Q: What does SevenNet-0 (machine-learned potential) give for tetragonal AlPd<sub>6</sub>Au [P4/mmm]?
A: The bulk elastic modulus is 152 GPa.